DFT-r2SCAN gives Ti₅Co₇ [P3̄m1, No. 164] (remark: doubtful: it includes the strain energy of another functional's geometry) a ΔEf of -0.21 eV/atom.
DFT-r2SCAN gives V₂MoO₈ [Cmm2, No. 35] (+2% biaxial strain parallel to (010)) a CBM effective mass of 0.96 m_e.